Computed values

[r²SCAN+DMFT at 1000 K with no U on the anions] rhombohedral O6 Ti3 V1 (R-3), double counting: following, kelvin: 1000, wavelength: 633: paramagnet's gap in DMFT's optics = 0.0 eV, reflectance at 633 nm by DMFT = 29 %, absorption coefficient at 633 nm by DMFT = 28.4 per μm, weight of the conductivity under 0.5 eV by DMFT, as a share of the bands' = 70 %, solar absorptance of a metal's flat surface by DMFT = 66 %, daylight transmittance of a metal's 10 nm film by DMFT = 74 %